Computed values

Compound & Space group & System & Theory & Remark & Result \\
\hline
MgIn₆Sn₂ & P3̄m1 & (101̄0) slab, 9.0 Å thick layer & DFT (LDA) & - & surface energy 0.5 J/m² \\
TiVCoAl & F4̄3m & (110) slab, 10.5 Å thick layer & DFT-PBEsol & - & largest spin moment on one atom 2.056 μB \\
GeSiN₂O & Pc & Cl incorporated on the O sublattice (next to 1 Ge and 1 Si), 1 in every 8 substituted & DFT-PBEsol & doubtful: two programs disagree under PBEsol & substitution energy 4.4 eV \\
Pb₄SnTe₅ & I4/mmm & (110) slab, 9.6 Å thick layer & DFT (LDA) & - & ionization potential 4.7 eV \\
VCr2AlB4 & Pmmm & W substituting for V, 1 in 4 & DFT-PBEsol & - & substitution energy 1.4 eV \\
Zr₃RuRh₂ & P3̄m1 & Sc incorporated on the Zr sublattice (next to 5 Rh and 3 Ru), 1 in every 18 substituted & DFT-r2SCAN & - & density of states within about 0.4 eV of the Fermi level 0.801 states/eV per atom \\
RbIrTe2 & R-3m & (11-20) surface, 4.1 Å film & DFT-r2SCAN & - & computed band gap 0.0 eV \\
Sb₆Se₂Te₇ & Cm & - & HSE06+D3 & - & volume 31 Å³ per atom \\